DFT results

SrZn<sub>12</sub> in I4/mmm | r2SCAN | imaginary part of the interband dielectric function at 3 eV: 11 | imaginary part of the interband dielectric function at 5 eV: 3.3
Rb<sub>3</sub>BaMg<sub>2</sub>H<sub>9</sub> in P-3m1 | r2SCAN | electron density-of-states effective mass: 1.3 m₀ | electron effective density of states (Nc) at 300 K: 3.7e+19 cm⁻³ | E<sub>CB2</sub> − E<sub>CB1</sub>: 0.88 eV | m<sub>h</sub>*: 0.91 m₀ | valence-band density-of-states effective mass: 3.0 m₀ | valence band effective density of states N<sub>v</sub> at 300 K: 1.3e+20 cm⁻³
In<sub>3</sub>Te<sub>3</sub>I in Pnma | HSE06 | theoretical bandgap energy: 1.96 eV
Mg<sub>3</sub>Ni<sub>2</sub>AuIn<sub>3</sub> in P-62m | r2SCAN | imaginary part of the interband dielectric function at 0.5 eV: 73 | imaginary part of the interband dielectric function at 0.75 eV: 73 | imaginary part of the interband dielectric function at 1 eV: 64 | imaginary part of the interband dielectric function at 1.25 eV: 38 | imaginary part of the interband dielectric function at 1.5 eV: 21 | imaginary part of the interband dielectric function at 2 eV: 23
La2PdPt3Al2 in P3m1 | r2SCAN | product of resistivity and electron mean free path along the least favourable axis: 20.6 ×10⁻¹⁶ Ω m²
Ac<sub>3</sub>AuO<sub>6</sub> in P2/m | r2SCAN | 46 component of the elastic stiffness tensor in Voigt notation: -1.6 GPa
Y<sub>8</sub>SiTe<sub>4</sub>S<sub>3</sub> in R-3m | r2SCAN+rVV10 | imaginary part of the interband dielectric function at 0.5 eV: 39 | imaginary part of the interband dielectric function at 0.75 eV: 29 | imaginary part of the interband dielectric function at 1 eV: 9.1 | imaginary part of the interband dielectric function at 1.25 eV: 4.7 | imaginary part of the interband dielectric function at 1.5 eV: 5.5 | imaginary part of the interband dielectric function at 2 eV: 9.9
Pd<sub>4</sub>Cu<sub>3</sub>Sn in P4/mmm | r2SCAN | enthalpy of formation: -0.29 eV/atom
Sc<sub>2</sub>Te<sub>5</sub>O<sub>13</sub> in P-1 | r2SCAN+SOC | SOC-induced valence-band spin splitting: 0.00 meV | k-linear spin-splitting coefficient of the valence band: 0.00 eV Å | conduction-electron spin splitting: 0.00 meV | spin-splitting parameter α of the conduction band: 0.00 eV Å
BaAg<sub>2</sub>O<sub>2</sub> in I4<sub>1</sub>/amd | r2SCAN shifted to the HSE06 gap | static index of refraction (electronic only): 2.25 | high-frequency dielectric constant: 5.04 | real refractive index (589 nm): 2.36 | optical anisotropy Δn in the long-wavelength limit: 0.013 | birefringence value (Δn) at λ = 589 nm: 0.003 | V<sub>d</sub>: 14
rhombohedral Fe<sub>2</sub>(SO<sub>4</sub>)<sub>3</sub> | r2SCAN+U | 15 component of the elastic stiffness tensor in Voigt notation: 0.8 GPa
LiCN in Pnma | r2SCAN | hole effective mass along [100]: 4.5 m₀ | hole effective mass along [001]: 12 m₀ | hole effective mass along the b axis: 29 m₀
Pt<sub>8</sub>Zn<sub>2</sub>Al in C2/m | r2SCAN | Pt 5d projected DOS at the Fermi level (states/eV per Pt atom): 0.86 | Zn 3d projected DOS at the Fermi level (states/eV per Zn atom): 0.012 | Al 3p projected DOS at the Fermi level (states/eV per Al atom): 0.20
BaMo<sub>3</sub>(BO<sub>3</sub>)<sub>4</sub> in C2 | r2SCAN+U | enthalpy of formation: -2.49 eV/atom
TiNb<sub>2</sub>Ga<sub>4</sub> in I4/mmm | r2SCAN | average volume of titanium atoms by Bader partitioning: 12.9 Å³ | average volume of niobium atoms by Bader partitioning: 15.7 Å³ | average volume of gallium atoms by Bader partitioning: 18.0 Å³
CaCePt<sub>4</sub> in F-43m | r2SCAN | Ce 5d orbital occupancy per atom: 2.4 | centroid of the occupied Ce 5d PDOS (E<sub>F</sub> = 0): -3.14 eV | Ce 4f orbital occupancy per atom: 1.2 | centroid of the occupied Ce 4f PDOS (E<sub>F</sub> = 0): -0.38 eV | Pt 5d orbital occupancy per atom: 9.0 | centroid of the occupied Pt 5d PDOS (E<sub>F</sub> = 0): -3.43 eV